First-principles data

We ran r2SCAN with the gap of HSE06, with independent particles on ZrNb3O6 (space group R-3) (gap: HSE06, wavelength: 331, period: 91, width: 27, height: 136) and found that its Re(ñ) of the film at 331 nm is 3.00 and its film extinction coefficient at 331 nm is 1.80.